DFT results

hafnium selenite (C2/m, #12) | r2SCAN+rVV10 | density 4.98 g/cm³ | energy above competing phases 26 meV/atom | cohesive energy 5.06 eV/atom
CuAuS4 (P2_1/m, #11) | r2SCAN+rVV10 | density 5.62 g/cm³ | energy above competing phases 88 meV/atom | cohesive energy 3.42 eV/atom
Fr4SnBi2Te (Cm, #8) | r2SCAN+rVV10 | density 5.54 g/cm³ | energy above competing phases 185 meV/atom
Ag2HgSI2 (Cmc21) | PBE | density 5.91 g/cm³ | energy above competing phases -3 meV/atom | cohesive energy 2.06 eV/atom; vs observed: Ag2HgSI2 (orthorhombic): density = 6.35 g/cm³ (X-ray density)